{"compound": "C17H16Br2N2", "space_group": "P21", "method": "r2SCAN+rVV10", "nearest neighbours (C–H) [Å]": 1.08, "nearest neighbours (C–C) [Å]": 1.38, "nearest neighbours (C–N) [Å]": 1.42, "nearest neighbours (C–Br) [Å]": 1.90}
{"compound": "monoclinic SrCaSb2As2", "space_group": "Pm, no. 6", "method": "r2SCAN+rVV10", "nearest neighbours (As–As) [Å]": 2.54, "nearest neighbours (Sb–Sb) [Å]": 2.89, "nearest neighbours (Ca–As) [Å]": 3.17, "nearest neighbours (Sr–As) [Å]": 3.25}
{"compound": "Ti5Ta5Nb2", "space_group": "P-1", "method": "r²SCAN", "nearest neighbours (Ta–Nb) [Å]": 2.76, "nearest neighbours (Ti–Nb) [Å]": 2.82}
{"compound": "La3RuBr3", "space_group": "I4132", "method": "r2SCAN+rVV10", "nearest neighbours (La–Ru) [Å]": 2.84, "nearest neighbours (La–Br) [Å]": 3.15}